{"compound": "single Nb_Si defect 4.1 Å beneath the Si-terminated NbSi2(10-12) surface", "method": "rev-vdW-DF2", "remark": "this method missed its lab check on pure metals", "substitution energy (Nb taken from solid Nb, Si returned to solid Si) [eV]": 1.85}
{"compound": "3C-SiC(001)-2×1 with the rest of the surface covered by H", "system": "reaction H(g) + SiH2Cl* → SiH2* + HCl(g) (abstraction by a radical) at a surface Si atom, H* on an Si next to the site, 1.52 nm² cell", "method": "r²SCAN+rVV10", "H-Cl distance at the transition state (a bond that the reaction forms) [Å]": 1.55, "Si-Cl distance at the transition state (a bond that the reaction breaks) [Å]": 2.33, "lower bound on the transition state's imaginary frequency [cm-1]": 494}
{"compound": "HfO2", "space_group": "Pca21", "system": "La on Hf's site next to a vacancy of O, charge 0, spin 1/2, on the O site with 3 Hf at a mean 2.10 Å, about C1 symmetry, nucleus: Hf with 6 O at 2.03 to 2.21 Å, 3.57 Å from the atom with the most spin", "method": "r²SCAN on HSE06 geometries", "remark": "hardly checked against measurements for such a metal; the electron may be partly the host's own; the orbital term is left out, and may be large; the isotropic part lacks core polarization", "isotropic ¹⁷⁷Hf hyperfine coupling a [MHz]": 71.3, "axial ¹⁷⁷Hf hyperfine coupling b (A∥ = a + 2b) [MHz]": 9.21}
{"compound": "Mo(110), with half a layer of O in threefold hollows (2×1)", "system": "Zr atom (in C9H24N3Zr; bonded to 3 N, H and C, and to 2 O of the surface) of reacted Zr(NEtMe)4 (split into C9H24N3Zr (on Mo and O) and C3H8N (on Mo)), coverage 0.55 per nm²", "method": "r²SCAN ΔSCF on r²SCAN+rVV10 geometries", "remark": "not checked against measurements; other products may be lower; less sure for a transition metal in a compound", "core-level Zr 3d5/2 binding-energy shift (relative to Zr bonded to 4 N in gaseous Zr(NEtMe)4, after adding the adsorbate-free surface's work function) [eV]": 0.47, "initial-state part of the Zr 3d5/2 shift (relative to Zr bonded to 4 N in gaseous Zr(NEtMe)4, after adding the adsorbate-free surface's work function) [eV]": 2.63, "final-state (screening) part of the Zr 3d5/2 shift (relative to Zr bonded to 4 N in gaseous Zr(NEtMe)4, after adding the adsorbate-free surface's work function) [eV]": -2.16}